Calculated properties

According to r2SCAN shifted to the HSE06 gap, RuGe<sub>4</sub>P<sub>4</sub> (P1) has a n<sub>∞</sub> of 3.68, an electronic dielectric constant of 13.6, a refractive index at a wavelength of 589 nm of 4.35, a long-wavelength Δn of 0.131, a birefringence Δn at 589 nm of 0.308 and a photon energy hν at the 1 per micron onset of direct absorption of 2.09 eV.
At the r2SCAN shifted to the HSE06 gap level, SrTaF<sub>6</sub> (R-3m) shows a n<sub>∞</sub> of 1.40, an electronic dielectric constant of 1.95, a refractive index at a wavelength of 589 nm of 1.42, a long-wavelength Δn of 0.001, a birefringence Δn at 589 nm of 0.012 and a photon energy hν at the 1 per micron onset of direct absorption of 2.39 eV.